When substitutional Pd on the Cu site (Pd(Cu)) in stannite Cu2MnSnS4 (25% Pd-doped) is calculated with PBEsol, the DOS within ~0.4 eV of EF is 0.327 states/eV per atom, the electron spin polarization in an energy window around EF is 33.99 %, the net spin magnetization integrated over the cell is 8.365 Bohr magnetons and the maximum local spin moment is 3.757 Bohr magnetons.
When Ga substituting for Ge (site 1 of 2) in Ti2GeSi3 (P2) (1 in 6) is calculated with r2SCAN, the DOS within ~0.4 eV of EF is 0.363 states/eV per atom.
When TiMoSi2 (Pmn2_1) is calculated with rSCAN, the DOS within ~0.4 eV of EF is 0.533 states/eV per atom.
When a neutral Ca interstitial in CaCd3 (Pm-3m) (32-atom cell) is calculated with r2SCAN, the DOS within ~0.4 eV of EF is 0.479 states/eV per atom.
When substitutional Nb on the Lu site (Nb(Lu)) in Lu2CoAl8 (Cmmm) (1 in every 6 substituted) is calculated with PBE, the DOS within ~0.4 eV of EF is 0.331 states/eV per atom.
We ran rev-vdW-DF2 on neutral antisite W on the Te sublattice (W(Te)) in NbWS2Te2 (P-6m2) (24-site supercell) and found that its DOS within ~0.4 eV of EF is 0.345 states/eV per atom.
We ran rSCAN on Si3C2Ge (P21) and found that its DOS within ~0.4 eV of EF is 0.100 states/eV per atom.
We ran PBE on substitutional In on the Ag site (In(Ag)) (site 8 of 9) in Mg3Ag13 (P4mm) (1 in every 26 substituted) and found that its DOS within ~0.4 eV of EF is 0.240 states/eV per atom.